According to HSE06, a near-interface H interstitial at Al2O3 on GaN(0001) (2.0 Å into amorphous Al2O3 from interface 2, N face (000-1) of GaN against Al2O3, bonded to 1 O at charge +1 and to 2 Al at charge -1) (remark: one site in one model; one charge is only metastable; this method missed its lab check) has a +1/0 trap level above the GaN valence band edge of 4.17 eV, a (+1/0) charge transition level below the CBM of GaN of -0.96 eV, a (+1/0) charge transition level above the a-Al2O3 VBM of 5.40 eV and a thermodynamic transition level (+1/0), energy below the conduction band minimum of amorphous Al2O3 of 0.04 eV.